First-principles data

Compound  Space group  Theory  Formation energy [eV per atom]
CrBrF6  P21  r²SCAN+rVV10  -2.03
GaIn3IrCa  Pmma  r2SCAN meta-GGA  -0.46
In5RuY  P4/mmm  r2SCAN meta-GGA  -0.40
GaHgTeCl  P3m1  r²SCAN+rVV10  -0.55